DFT results

compound  space group  system  theory  remark  result
Sc₃HfCd₄  P4/mmm  keeping the Sc₃HfZn₄ lattice  r2SCAN  -  elastic modulus C44 103.2 GPa; Poisson's ratio (Voigt–Reuss–Hill average) 0.354
Hf₅RhRu₄  P4/mmm  -  MACE-MPA-0 (machine-learned potential)  -  elastic modulus C44 67.16 GPa; Poisson's ratio (Voigt–Reuss–Hill average) 0.325; polycrystalline longitudinal elastic wave velocity v_l 4.573 km/s; polycrystalline transverse sound velocity 2.330 km/s; Debye temperature from elastic wave velocities 301.4 K
Ca₂PI  P3m1  -  LDA  -  elastic modulus C44 -6.48 GPa
Cd5NiO6  P31m  -  SevenNet-l3i5 (machine-learned potential)  -  elastic modulus C44 18.57 GPa; Poisson's ratio (Voigt–Reuss–Hill average) 0.421; polycrystalline longitudinal elastic wave velocity v_l 4.531 km/s; polycrystalline transverse sound velocity 1.669 km/s; Debye temperature from elastic wave velocities 222.4 K
HfCdMg₂  P4/mmm  keeping the TiCdMg₂ lattice  PET-MAD-S 1.6 (machine-learned potential)  -  elastic modulus C44 61.93 GPa; Poisson's ratio (Voigt–Reuss–Hill average) 0.324
RuPt₃Ni₄Ge₄  P3m1  -  PET-OMat-S (machine-learned potential)  doubtful: it relaxed to a cell whose proportions differ from the given one's by over 8%  elastic modulus C44 30.04 GPa; Poisson's ratio (Voigt–Reuss–Hill average) 0.405; polycrystalline longitudinal elastic wave velocity v_l 3.807 km/s; polycrystalline transverse sound velocity 1.519 km/s; Debye temperature from elastic wave velocities 210.3 K
Ag₈Si  I4/mmm  -  GFN1-xTB (tight binding)  -  elastic modulus C44 27.93 GPa; Poisson's ratio (Voigt–Reuss–Hill average) 0.422; polycrystalline longitudinal elastic wave velocity v_l 3.986 km/s; polycrystalline transverse sound velocity 1.462 km/s; Debye temperature from elastic wave velocities 187.4 K
Nb5Ta4Co  P4/mmm  -  SevenNet-l3i5 (machine-learned potential)  -  elastic modulus C44 9.05 GPa; Poisson's ratio (Voigt–Reuss–Hill average) 0.451; polycrystalline longitudinal elastic wave velocity v_l 4.220 km/s; polycrystalline transverse sound velocity 1.262 km/s; Debye temperature from elastic wave velocities 164.6 K
Co₄NiCu₃  R-3m  -  EAM (force field)  -  elastic modulus C44 56.13 GPa; Poisson's ratio (Voigt–Reuss–Hill average) 0.318; polycrystalline longitudinal elastic wave velocity v_l 5.254 km/s; polycrystalline transverse sound velocity 2.716 km/s; Debye temperature from elastic wave velocities 403.0 K
LaBiGeN₂O₂  P3m1  -  MACE-MPA-0 (machine-learned potential)  -  elastic modulus C44 10.16 GPa; Poisson's ratio (Voigt–Reuss–Hill average) 0.394; polycrystalline longitudinal elastic wave velocity v_l 4.446 km/s; polycrystalline transverse sound velocity 1.857 km/s; Debye temperature from elastic wave velocities 238.8 K
Eu₂ZnH₆  P-3m1  -  MACE-MPA-0 (machine-learned potential)  -  elastic modulus C44 51.59 GPa; Poisson's ratio (Voigt–Reuss–Hill average) 0.158; polycrystalline longitudinal elastic wave velocity v_l 4.232 km/s; polycrystalline transverse sound velocity 2.699 km/s; Debye temperature from elastic wave velocities 401.8 K
BaPbTe₂  P4/mmm  -  PET-OMAD-S (machine-learned potential)  -  elastic modulus C44 7.45 GPa; Poisson's ratio (Voigt–Reuss–Hill average) 0.306; polycrystalline longitudinal elastic wave velocity v_l 3.009 km/s; polycrystalline transverse sound velocity 1.590 km/s; Debye temperature from elastic wave velocities 157.4 K